| Crystal | Space group | Theory | Result |
|---|---|---|---|
| monoclinic C8H17B10NO | P21 | HSE06 | calculated direct gap Eg^dir 5.39 eV; calculated band gap with SOC 5.37 eV |
| MoCr2Ga | Ama2 | r²SCAN | net spin moment 0.00 μB/atom |
| monoclinic Y2Zr3Ni2 | C2/m | r²SCAN | abs. cross section per particle volume (small sphere in water, 400–700 nm) 16 μm²/μm³; abs. cross section per particle volume (small sphere in water, 700–1350 nm) 5.1 μm²/μm³ |
| triclinic C10H8BrNO2 | P-1 | r2SCAN+rVV10 | single-crystal elastic constant C11 14.1 GPa; single-crystal elastic constant C12 12.8 GPa; single-crystal elastic constant C13 12.7 GPa; single-crystal elastic constant C22 34.5 GPa; single-crystal elastic constant C23 8.1 GPa; single-crystal elastic constant C33 16.2 GPa |